Calculated properties

Mo3W5N8 (No. 12) by TPSS → density of states within about 0.4 eV of the Fermi level 0.426 states/eV per atom